DFT results

Calculations on orthorhombic LiSc$_{2}$O$_{3}$ [Immm, No. 71] with DFT (r2SCAN) yield a ρ$_{calc}$ of 3.91 g/cm^3, an energy above the lowest-energy combination of other phases of 37 meV/atom, a cohesive energy per atom of 6.23 eV atom⁻¹ and a total density of states (TDOS) at E$_{F}$ of 0.25 per eV per atom.
With DFT (r2SCAN), we obtain for triclinic Li$_{4}$Ge$_{5}$O$_{12}$ [P-1, No. 2] (remark: no self-trapped carrier was found) an energy gain on self-trapping of an excess electron of 0.00 eV and a self-trapping energy E$_{ST}$ of an electron polaron on a metal or metalloid atom of 0.00 eV.
Calculations on a neutral S vacancy in Sr2Bi2S5 [P-3m1] with HSE06+D3 yield a net magnetic moment of the vacancy supercell relative to the pristine supercell of 0.00 μ_B.
With DFT (r2SCAN), we obtain for the (010) surface plane of orthorhombic CaB$_{2}$C$_{6}$ [Fmm2, No. 42] a semilocal electron affinity χ = E$_{vac}$ − E$_{C}$ of 1.73 eV and a semi-local DFT ionization potential (IP) of 2.48 eV.
Calculations on ErIrP [Pnma] with DFT (r2SCAN) yield a ρ$_{calc}$ of 13.03 g/cm^3, an energy above the lowest-energy combination of other phases of 86 meV/atom and a total density of states (TDOS) at E$_{F}$ of 0.43 per eV per atom.
Calculations on triclinic In$_{15}$WSe$_{16}$S$_{8}$ [P1, No. 1] with r2SCAN+rVV10 yield a ρ$_{calc}$ of 4.40 g/cm^3 and a cohesive energy per atom of 3.44 eV atom⁻¹.
Calculations on PmNiSi3 [I4mm] with DFT (r2SCAN) yield a shear modulus μ of 71 GPa and a Young modulus of 178 GPa.
Calculations on hexagonal V$_{3}$GaC$_{2}$ [P6$_{3}$/mmc, No. 194] with DFT-PBEsol yield a shear modulus μ of 155 GPa and a Young modulus of 377 GPa.
Measurements on Ta (bcc, Im-3m) find a mean surface energy of 2.8 J/m². Calculations on the (100) surface plane of bcc Ta with r2SCAN+D4 yield a surface energy of 2.80 J m⁻².
With rev-vdW-DF2, we obtain for orthorhombic YGaSe$_{3}$ [Cmc2$_{1}$, No. 36] a ρ$_{calc}$ of 4.77 g/cm^3 and an energy above the lowest-energy combination of other phases of 49 meV/atom.
With TASK, we obtain for zinc-blende BAs a theoretical TASK lowest direct band gap minus fundamental band gap of 1.89 eV.
Calculations on orthorhombic Zr$_{2}$Zn$_{2}$Al [Fdd2, No. 43] with DFT (r2SCAN) (remark: the magnetic order is undecided) yield a magnetization M of 0.15 μ_B/atom.
Calculations on a beryllium interstitial (Be$_\text{i}$) in post-perovskite MgGeO$_{3}$ [Cmcm, No. 63] with r2SCAN, against HSE06's band edges yield a trap depth of the deepest defect level, relative to the nearest band edge of 0.54 eV.
Calculations on the (311) surface plane of cubic VZn$_{6}$ [Fm-3m, No. 225] with r2SCAN+rVV10 yield a work function φ of 4.10 eV.
With DFT (r2SCAN), we obtain for rhombohedral Sc$_{8}$CN$_{3}$ [R-3m, No. 166] an elongation of the equilibrium crystal shape of 1, an ECS flatness of 1.13, an average surface energy of the equilibrium crystal shape of 1.332 J m⁻² and a formation energy ΔE$_{f}$ for a 5 nm crystallite of -1.028 eV atom⁻¹.
Calculations on trigonal NiSnCl$_{6}$ [P-31c, No. 163] with r2SCAN+rVV10 yield a magnetization M of 0.00 μ_B/atom.